DFT results

With DFT (r2SCAN), we obtain for Sn-doped 4H-SiC (P6₃mc, 3.0×10²¹ cm⁻³, 6.25% of Si sites substituted) (periodic array of neutral dopants, site beside 4 C (hexagonal), at the undoped r2SCAN lattice, site symmetry 3m) (remark: not checked against measurements; another form is close in energy, and other methods may prefer it) a ⟨dNN⟩ around Sn of 2.058 angstrom, a shortest distance from Sn to an atom in its first coordination shell of 2.050 angstrom, a largest first-shell Sn–neighbor separation of 2.082 angstrom, a Sn off-center displacement of 0.02 angstrom, a mean undoped-host bond length at the substitution site of 1.888 angstrom and a mean linear eigenstrain of the cell of 1.040 %.

Calculations on the Fd-3m silicon host with tin impurities at 3.12% occupancy of the Si site (1.5×10²¹ cm⁻³) (periodic dopant array, charge state q = 0, cell fixed to the undoped r2SCAN lattice, local symmetry -43m) with DFT (r2SCAN) (remark: not checked against measurements) yield a ⟨dNN⟩ around Sn of 2.526 angstrom, a Sn off-center displacement of 0.00 angstrom and a mean undoped-host bond length at the substitution site of 2.357 angstrom.

Calculations on Sn-doped InAs (F-43m, 6.6×10²⁰ cm⁻³, 3.7% of In sites substituted) (ordered array of neutral impurities with -43m local symmetry, at the pure host's r2SCAN+rVV10 lattice parameters) with DFT (r2SCAN) (remark: not checked against measurements) yield a ⟨dNN⟩ around Sn of 2.649 angstrom, a Sn off-center displacement of 0.00 angstrom and a mean undoped-host bond length at the substitution site of 2.634 angstrom.

Calculations on Sn-substituted GaN (P63mc, Ga-site dopant fraction 2.08%, dopant density 9.2×10²⁰ cm⁻³) (periodic dopant array, charge state q = 0, cell fixed to the undoped r2SCAN lattice, local symmetry 3m) with DFT (r2SCAN) (remark: not checked against measurements) yield a ⟨dNN⟩ around Sn of 2.058 angstrom, a shortest distance from Sn to an atom in its first coordination shell of 2.055 angstrom, a largest first-shell Sn–neighbor separation of 2.067 angstrom, a Sn off-center displacement of 0.00 angstrom and a mean undoped-host bond length at the substitution site of 1.948 angstrom.

With DFT (r2SCAN), we obtain for tin-doped R3m InGaZnO4 with a dopant concentration of 1.4×10²¹ cm⁻³ (11.1% of the gallium sites) (crystal with Ga and Zn in separate layers, periodic array of neutral dopants, at the undoped r2SCAN lattice, site symmetry m) (remark: not checked against measurements; the cell's shape limits the site symmetry) a ⟨dNN⟩ around Sn of 2.012 angstrom, a shortest distance from Sn to an atom in its first coordination shell of 1.998 angstrom, a largest first-shell Sn–neighbor separation of 2.042 angstrom, a Sn off-center displacement of 0.02 angstrom and a mean undoped-host bond length at the substitution site of 1.932 angstrom.

With DFT (r2SCAN), we obtain for Ge (Fd-3m) with Sn on 1.85% of the Ge sites (8.1×10²⁰ cm⁻³) (periodic array of neutral dopants, at the undoped r2SCAN lattice, site symmetry -43m) (remark: not checked against measurements) a ⟨dNN⟩ around Sn of 2.573 angstrom, a Sn off-center displacement of 0.00 angstrom and a mean undoped-host bond length at the substitution site of 2.458 angstrom.